| compound | symmetry | functional | gap slope with pressure [meV/GPa] | calculated gap slope with log volume [eV] | calculated least direct gap slope with log volume [eV] | log moment slope with log volume | hydrostatic bulk modulus [GPa] |
|---|---|---|---|---|---|---|---|
| MgNi4O8 | #166 | r2SCAN+U | -28.5 | 3.42 | 3.59 | -0.19 | 120 |